Compound, System, Theory, Remark, Initial-state O 1s binding energy relative to the average for oxygen in the defect-free film [eV], Initial-state oxygen 1s core-electron binding energy minus that of the same atom without the defect [eV]
InGaZnO4 quenched into the amorphous state at 3 K ps⁻¹, "O atom (bonded to 1 In, 1 Ga and 1 Zn; 3.36 Å from the defect) at an O vacancy (charge 0; the missing O was bonded to 2 In and 1 Ga; nearest metals Ga at 1.5 Å, In at 1.8 Å, In at 2.4 Å, Zn at 3.2 Å and Zn at 3.2 Å)", DFT-r2SCAN, not checked against measurements; a learned potential made the glass; with the core hole its sign may differ, 0.06, -0.32